crystal & symmetry & system & functional & remark & highest phonon wavenumber at q = 0 (without LO–TO splitting) [cm⁻¹] \\
\hline
LaAg2Al2 & I4/mmm & biaxially strained by +1.5% in the (110) plane & HSE06 hybrid DFT & without LO-TO splitting & 325 \\
Sb2S3 & P21/c & +0.8% biaxial strain in the (010) plane & r2SCAN+D3(BJ) & without LO-TO splitting & 351 \\
Hf4Cr & I4/m & - & r2SCAN meta-GGA & without LO-TO splitting & 227 \\
InAl5As3Bi3 & P3m1 & - & r2SCAN meta-GGA & without LO-TO splitting & 357 \\